When Fe3Cr2V(PO4)6 [P1] is calculated with r2SCAN+U, the minimum P–O interatomic distance is 1.50 angstrom, the minimum Fe–O interatomic distance is 1.90 angstrom, the minimum V–O interatomic distance is 1.92 angstrom and the minimum Cr–O interatomic distance is 2.03 angstrom.

When CeCrF5 [C2/c] is calculated with r2SCAN+U, the minimum Cr–F interatomic distance is 1.96 angstrom and the minimum Ce–F interatomic distance is 2.29 angstrom.

We ran r2SCAN meta-GGA on SrHfZrIr2 [No. 119] and found that its distance between nearest iridium atoms is 2.65 angstrom, its minimum Hf–Ir interatomic distance is 2.70 angstrom, its minimum Zr–Ir interatomic distance is 2.70 angstrom and its minimum Sr–Ir interatomic distance is 3.46 angstrom.

When Ba3SnP4 [No. 62] is calculated with r2SCAN+rVV10, the distance between nearest phosphorus atoms is 2.23 angstrom, the minimum Sn–P interatomic distance is 2.46 angstrom and the minimum Ba–P interatomic distance is 3.13 angstrom.

We ran r2SCAN meta-GGA on CaRhGa4 [No. 63] and found that its minimum Rh–Ga interatomic distance is 2.45 angstrom, its distance between nearest gallium atoms is 2.64 angstrom and its minimum Ca–Ga interatomic distance is 2.97 angstrom.

When ScZr2Rh [No. 71] is calculated with r2SCAN meta-GGA, the minimum Zr–Rh interatomic distance is 2.72 angstrom and the minimum Sc–Rh interatomic distance is 2.97 angstrom.

We ran r2SCAN+rVV10 on K2DyTmSe4 [No. 10] and found that its minimum Tm–Se interatomic distance is 2.84 angstrom, its minimum Dy–Se interatomic distance is 2.86 angstrom and its minimum K–Se interatomic distance is 3.25 angstrom.

We ran r2SCAN meta-GGA on ScPd5Si [No. 123] and found that its minimum Pd–Si interatomic distance is 2.44 angstrom and its minimum Sc–Pd interatomic distance is 2.79 angstrom.

When LiTlScCl5 [C2/c] is calculated with r2SCAN+rVV10, the minimum Li–Cl interatomic distance is 2.33 angstrom, the minimum Sc–Cl interatomic distance is 2.48 angstrom and the minimum Tl–Cl interatomic distance is 3.12 angstrom.

We ran r2SCAN+rVV10 on Ba6Bi3O [Cmc21] and found that its minimum Ba–O interatomic distance is 2.50 angstrom and its minimum Ba–Bi interatomic distance is 3.47 angstrom.

We ran r2SCAN meta-GGA on Sr2AgSn3 [No. 8] and found that its minimum Ag–Sn interatomic distance is 2.86 angstrom and its minimum Sr–Sn interatomic distance is 3.45 angstrom.

We ran r2SCAN meta-GGA on Ca6N3HCl2 [No. 164] and found that its minimum Ca–N interatomic distance is 2.42 angstrom, its minimum Ca–H interatomic distance is 2.67 angstrom and its minimum Ca–Cl interatomic distance is 2.94 angstrom.

We ran r2SCAN meta-GGA on Ba2IrPdGa6 [No. 166] and found that its minimum Ir–Ga interatomic distance is 2.46 angstrom, its minimum Pd–Ga interatomic distance is 2.55 angstrom and its minimum Ba–Ga interatomic distance is 3.53 angstrom.

We ran r2SCAN meta-GGA on Lu2Sc2Si2C [No. 139] and found that its minimum Sc–C interatomic distance is 2.17 angstrom, its minimum Lu–C interatomic distance is 2.42 angstrom and its minimum Lu–Si interatomic distance is 2.90 angstrom.

When La3NiPt [No. 11] is calculated with r2SCAN meta-GGA, the distance between nearest nickel atoms is 2.47 angstrom, the minimum La–Ni interatomic distance is 2.75 angstrom and the minimum La–Pt interatomic distance is 2.98 angstrom.

When C16H26FeSe2Si2 [No. 2] is calculated with r2SCAN+rVV10, the minimum C–H interatomic distance is 1.08 angstrom, the distance between nearest carbon atoms is 1.43 angstrom, the minimum Si–C interatomic distance is 1.86 angstrom, the minimum C–Se interatomic distance is 1.91 angstrom and the minimum Fe–C interatomic distance is 2.02 angstrom.

We ran r2SCAN meta-GGA on HfTa5Ru6 [Cmmm] and found that its minimum Ta–Ru interatomic distance is 2.68 angstrom and its minimum Hf–Ru interatomic distance is 2.77 angstrom.

When NbVSe4 [No. 10] is calculated with r2SCAN+rVV10, the minimum V–Se interatomic distance is 2.52 angstrom and the minimum Nb–Se interatomic distance is 2.58 angstrom.

When PTeCl9 [No. 46] is calculated with r2SCAN+rVV10, the minimum P–Cl interatomic distance is 1.94 angstrom and the minimum Te–Cl interatomic distance is 2.38 angstrom.

We ran r2SCAN meta-GGA on Fe13Zn3 [Amm2] and found that its distance between nearest iron atoms is 2.46 angstrom and its minimum Fe–Zn interatomic distance is 2.50 angstrom.

We ran r2SCAN meta-GGA on HfRhPdSn [No. 216] and found that its minimum Hf–Rh interatomic distance is 2.82 angstrom, its minimum Pd–Sn interatomic distance is 2.82 angstrom and its minimum Rh–Sn interatomic distance is 2.82 angstrom.

When MgIr4Ge6 [I-42m] is calculated with r2SCAN meta-GGA, the minimum Ir–Ge interatomic distance is 2.40 angstrom and the minimum Mg–Ir interatomic distance is 2.93 angstrom.

When Rb2PbMgCl6 [Fm-3m] is calculated with r2SCAN+rVV10, the minimum Mg–Cl interatomic distance is 2.47 angstrom, the minimum Pb–Cl interatomic distance is 2.81 angstrom and the minimum Rb–Cl interatomic distance is 3.74 angstrom.

When Ba3NbAs4 [No. 62] is calculated with r2SCAN+rVV10, the minimum Nb–As interatomic distance is 2.42 angstrom and the minimum Ba–As interatomic distance is 3.24 angstrom.